Calculated properties

Within PET-OMAD-S (machine-learned potential), Ti$_3$HfCN$_3$ (No. 160) is found to have an elastic constant C44 of 193.3 GPa, a Poisson's ratio (Hill average) of 0.228, a longitudinal speed of sound in a polycrystal of 7.763 km/s, a transverse speed of sound in a polycrystal of 4.607 km/s and an elastic Debye temperature of 704.9 K.

β-indium sesquiselenide (on the lattice of Sb2Se3) was studied in PBE+D3(BJ), where its elastic constant C44 equals 10.12 GPa.

Within PET-OMat-S (machine-learned potential), TaRhCo2 (P4/mmm) is found to have an elastic constant C44 of 178.7 GPa.

cubic VFeSb (on the lattice of NbFeSb) was studied in DFT (LDA), where its elastic constant C44 equals 32.66 GPa, its Poisson's ratio (Hill average) equals 0.338, its longitudinal speed of sound in a polycrystal equals 5.101 km/s, its transverse speed of sound in a polycrystal equals 2.522 km/s and its elastic Debye temperature equals 328.9 K.